Calculated properties

Mo3S3Se2Te in Cm / rVV10 / min. optical phonon freq. at Γ (imag. as negative) 90.36 cm-1
GdVO4 (gadolinium orthovanadate) in P4/nbm / r2SCAN / min. optical phonon freq. at Γ (imag. as negative) 104.2 cm-1
LiLu2NbO6 in R3 / HSE03+SOC / min. optical phonon freq. at Γ (imag. as negative) 110.1 cm-1
Cd2Sn2As2BiSb in C2 / LDA / min. optical phonon freq. at Γ (imag. as negative) 33.09 cm-1